Simulation summary

We ran PET-MAD on a (100) slab of spinel CdIn₂O₄ (space group Fd3̄m, no. 227) and found that its MLIP molecular adsorption energy of H₂O (MLIP-relaxed structures) is -1.38 eV.
When a (101̄4) slab of ZrTaC₂ (space group R3̄m, no. 166) is calculated with PET-MAD, the MLIP molecular adsorption energy of H₂O (MLIP-relaxed structures) is -0.76 eV.
When a (100) slab of TmIrO₄ (space group P2₁/c, no. 14) is calculated with PET-MAD, the MLIP molecular adsorption energy of H₂O (MLIP-relaxed structures) is -1.01 eV.
We ran PET-MAD on a (112̄0) slab of V₄Ge₂C (space group P6̄2m, no. 189) and found that its MLIP molecular adsorption energy of H₂O (MLIP-relaxed structures) is -1.43 eV.
When a (131) slab of TiMnB₃ (space group Cmcm, no. 63) is calculated with PET-MAD, the MLIP molecular adsorption energy of H₂O (MLIP-relaxed structures) is -1.07 eV.
When a (101) slab of TmRuSi (space group Pnma, no. 62) is calculated with PET-MAD, the MLIP molecular adsorption energy of H₂O (MLIP-relaxed structures) is -0.98 eV.
We ran PET-MAD on the (201) surface of Ti4N (space group Cmmm) and found that its MLIP molecular adsorption energy of H₂O (MLIP-relaxed structures) is -0.92 eV.
When a (131) slab of TiFeB₃ (space group Cmcm, no. 63) is calculated with PET-MAD, the MLIP molecular adsorption energy of H₂O (MLIP-relaxed structures) is -1.03 eV.